LaYO3 [C2/m] by LDA → ΔHf -3.8 eV/atom